Simulation summary

[HSE06 hybrid DFT] Sn on Mo's site beside a vacancy of S in free-standing monolayer 2H-MoS2 (remark: such sites, shapes and spins missed their lab check): distance from Sn to the nearest S atom, charge state q = +1 = 2.54 Å, q_Bader(Sn), charge state +1 = 1.17 e, distance from Sn to the nearest S atom, charge state q = 0 = 2.54 Å, q_Bader(Sn), charge state 0 = 1.18 e, M_tot (spin only, q = -1) = 1 μ_B, distance from Sn to the nearest S atom, charge state q = -1 = 2.59 Å